{"compound": "Cu4In3Bi", "space_group": "Cm", "method": "HSE06", "remark": "doubtful: it includes the strain energy of another functional's geometry", "energy relative to the ordered Pmm2 structure [meV per atom]": -8.459}
{"compound": "C3BrN", "space_group": "P2_1/m", "method": "PET-MAD-S 1.6+D3(BJ) (machine-learned potential)", "heat of formation [eV atom⁻¹]": 0.7}
{"compound": "SrAgCl6", "space_group": "R-3m", "method": "LDA", "remark": "doubtful: it relaxed to a cell whose proportions differ from the given one's by over 8%", "lowest optical-branch frequency at the BZ center (negative for an imaginary mode) [1/cm]": -49.70}
{"compound": "PdSiTe", "space_group": "Pca2_1", "system": "(100) biaxial strain, ε = +3%", "method": "HSE06", "computed energy gap [eV]": 0.0}